Simulation summary

r²SCAN+U+rVV10 run on CoICl (space group No. 9) finished: calculated band gap = 2.42 eV
HSE run on RbOH·H2O (space group Cmc21) finished: calculated band gap = 6.14 eV
r²SCAN run on Cs₂AuAlAs₂ (space group No. 72) finished: calculated band gap = 1.33 eV
HSE run on SbTeI (space group No. 12) finished: calculated band gap = 1.22 eV [experimental value: SbTeI (phase not stated): optical gap = 1.25 eV (along c, light polarised E parallel to c)]